First-principles data

[DFT (PBEsol)] Sc2SiO [R-3m]: D(E) averaged from about 0.2 eV below to about 0.2 eV above EF = 0.455 states/eV per atom, Fermi velocity averaged over the Fermi surface = 4.500 10⁵ m/s
[r²SCAN+SOC] NbSnSe4, isolated sheet: D(E) averaged from about 0.2 eV below to about 0.2 eV above EF = 0.449 states/eV per atom
[hybrid DFT (HSE06)] CaCo2Ge2 [I4/mmm]: D(E) averaged from about 0.2 eV below to about 0.2 eV above EF = 0.222 states/eV per atom
[DFT (LDA)] NbCrN [P4/nmm]: D(E) averaged from about 0.2 eV below to about 0.2 eV above EF = 0.377 states/eV per atom
[DFT (r2SCAN)] PdSi [P63/mmc], at 3 GPa: D(E) averaged from about 0.2 eV below to about 0.2 eV above EF = 0.451 states/eV per atom, Fermi velocity averaged over the Fermi surface = 7.242 10⁵ m/s, GH = 34.32 GPa, isotropic Young's modulus in the Voigt–Reuss–Hill (VRH) scheme = 96.64 GPa, H − H(Pnma) = 173.6 meV/atom, Poisson's ratio from the Hill-averaged bulk and shear moduli = 0.408
[DFT (r2SCAN)] Mn2CoPd3 [Cmmm], on the lattice of Mn2CoNi3: D(E) averaged from about 0.2 eV below to about 0.2 eV above EF = 0.552 states/eV per atom, spin polarization P close to the Fermi level = -38.85 %, maximum local spin moment = 3.605 μ_B
[DFT (PBEsol)] Fe5Ga2Si [I4/mmm], +0.75% biaxial strain in the (001) plane: D(E) averaged from about 0.2 eV below to about 0.2 eV above EF = 0.735 states/eV per atom, spin polarization P close to the Fermi level = 50.32 %, maximum local spin moment = 2.137 μ_B, magnetocrystalline anisotropy K per atom (K > 0 for an easy axis) = 0.040 meV/atom, E_MCA/V (easy axis positive) = 0.580 MJ/m³, orbital moment of the most magnetic element = 0.002 μ_B
[vdW-DF-C09] ScPd2Ga4 [R-3m]: D(E) averaged from about 0.2 eV below to about 0.2 eV above EF = 0.360 states/eV per atom
[rev-vdW-DF2] Zr3S2Se2Te2 [P-3m1], +1% biaxial strain in the (0001) plane: D(E) averaged from about 0.2 eV below to about 0.2 eV above EF = 0.224 states/eV per atom, E(ε) − E(0) = 1.915 meV/atom, average in-plane normal stress (+ tensile, − compressive) = 1.197 GPa
[DFT (PBEsol)] SnCd2S2Se [I4mm], +1.5% biaxial strain in the (110) plane: D(E) averaged from about 0.2 eV below to about 0.2 eV above EF = 0.172 states/eV per atom, E(ε) − E(0) = 3.707 meV/atom, average in-plane normal stress (+ tensile, − compressive) = 1.889 GPa
[DFT (LDA)] In2PbC [P63/mmc], on the lattice of In2SnC: D(E) averaged from about 0.2 eV below to about 0.2 eV above EF = 0.244 states/eV per atom
[DFT (PBEsol)] β-MoGe2 [I4/mmm]: D(E) averaged from about 0.2 eV below to about 0.2 eV above EF = 0.234 states/eV per atom, Fermi velocity averaged over the Fermi surface = 4.013 10⁵ m/s, GH = 142.3 GPa, isotropic Young's modulus in the Voigt–Reuss–Hill (VRH) scheme = 337.8 GPa, elastic stiffness c11 = 327.4 GPa, elastic stiffness c12 = 120.1 GPa
[WC] AgCo3Al4 [P4/mmm]: D(E) averaged from about 0.2 eV below to about 0.2 eV above EF = 0.499 states/eV per atom
[DFT (PBEsol)] AgCu4NiSn2 [Pmm2], -1% uniaxial strain along [010]: D(E) averaged from about 0.2 eV below to about 0.2 eV above EF = 0.347 states/eV per atom, E(ε) − E(0) = 0.509 meV/atom, tension-positive uniaxial stress = -1.191 GPa
[DFT (PBEsol)] BaEuIrZn6 [P3m1], on the lattice of BaCaIrZn6: D(E) averaged from about 0.2 eV below to about 0.2 eV above EF = 0.669 states/eV per atom, spin polarization P close to the Fermi level = 28.12 %, maximum local spin moment = 6.743 μ_B
[DFT (r2SCAN)] TaRh2Co [Ama2]: D(E) averaged from about 0.2 eV below to about 0.2 eV above EF = 0.726 states/eV per atom, GH = 134.8 GPa, isotropic Young's modulus in the Voigt–Reuss–Hill (VRH) scheme = 348.2 GPa, Poisson's ratio from the Hill-averaged bulk and shear moduli = 0.292, polycrystalline longitudinal sound velocity = 5.807 km s⁻¹, transverse elastic wave velocity in the polycrystal = 3.148 km s⁻¹
[TM] PdPtGe [P63mc]: D(E) averaged from about 0.2 eV below to about 0.2 eV above EF = 0.333 states/eV per atom
[DFT (PBEsol)] ordered Ta0.125Nb0.875 [Immm]: D(E) averaged from about 0.2 eV below to about 0.2 eV above EF = 1.476 states/eV per atom
[DFT (r2SCAN)] Ta3Sb2 [R-3m]: D(E) averaged from about 0.2 eV below to about 0.2 eV above EF = 0.549 states/eV per atom
[DFT (r2SCAN)] TiGaO3 [R3c]: D(E) averaged from about 0.2 eV below to about 0.2 eV above EF = 0.600 states/eV per atom, spin polarization P close to the Fermi level = 99.98 %, maximum local spin moment = 0.894 μ_B
[DFT (r2SCAN)] SrCu2GeSb2 [P-3m1], on the lattice of SrCu2SnSb2: D(E) averaged from about 0.2 eV below to about 0.2 eV above EF = 0.153 states/eV per atom, GH = 17.06 GPa, isotropic Young's modulus in the Voigt–Reuss–Hill (VRH) scheme = 45.29 GPa, elastic stiffness c11 = 88.77 GPa, elastic stiffness c12 = 51.52 GPa, elastic stiffness c13 = 25.84 GPa
[DFT (PBEsol)] Mo3CoNi2Si3 [P3m1], on the lattice of Nb3CoNi2Si3 (remark: doubtful): D(E) averaged from about 0.2 eV below to about 0.2 eV above EF = 0.683 states/eV per atom
[vdW-DF-cx] Mn2Sn [P-62m], spins ferromagnetic: D(E) averaged from about 0.2 eV below to about 0.2 eV above EF = 0.869 states/eV per atom, spin polarization P close to the Fermi level = -61.48 %, maximum local spin moment = 3.163 μ_B
[r²SCAN-L] PdCoO2 delafossite: D(E) averaged from about 0.2 eV below to about 0.2 eV above EF = 0.148 states/eV per atom
[DFT (r2SCAN)] kotulskite (PdTe), +1.12% shear strain between [1-100] and [0001]: D(E) averaged from about 0.2 eV below to about 0.2 eV above EF = 0.503 states/eV per atom, Fermi velocity averaged over the Fermi surface = 5.905 10⁵ m/s, E(ε) − E(0) = 0.143 meV/atom, tangential stress = 0.185 GPa
[DFT (r2SCAN)] CuO [R3m], +1.6% biaxial strain in the (0001) plane: D(E) averaged from about 0.2 eV below to about 0.2 eV above EF = 1.225 states/eV per atom, E(ε) − E(0) = 2.324 meV/atom, average in-plane normal stress (+ tensile, − compressive) = 2.243 GPa
[optB88-vdW] LaRuPbSi [P21/m], +2% uniaxial strain along [010]: D(E) averaged from about 0.2 eV below to about 0.2 eV above EF = 0.395 states/eV per atom
[DFT (r2SCAN)] RuAg2Cu3 [P3m1], +2.4% biaxial strain in the (0001) plane, other dimensions held: D(E) averaged from about 0.2 eV below to about 0.2 eV above EF = 0.454 states/eV per atom, spin polarization P close to the Fermi level = -12.85 %
[TM] CuAuNiSn2 [P3m1]: D(E) averaged from about 0.2 eV below to about 0.2 eV above EF = 0.297 states/eV per atom
[optPBE-vdW] RuRh2In3 [P4/mmm]: D(E) averaged from about 0.2 eV below to about 0.2 eV above EF = 0.383 states/eV per atom
[vdW-DF] TaTiCo6 [I4mm]: D(E) averaged from about 0.2 eV below to about 0.2 eV above EF = 1.113 states/eV per atom, spin polarization P close to the Fermi level = -51.29 %, maximum local spin moment = 1.237 μ_B
[BLYP] PbGe3 [P-4m2], -0.5% biaxial strain in the (110) plane: D(E) averaged from about 0.2 eV below to about 0.2 eV above EF = 0.190 states/eV per atom, Fermi velocity averaged over the Fermi surface = 5.767 10⁵ m/s, E(ε) − E(0) = 0.228 meV/atom, average in-plane normal stress (+ tensile, − compressive) = -0.277 GPa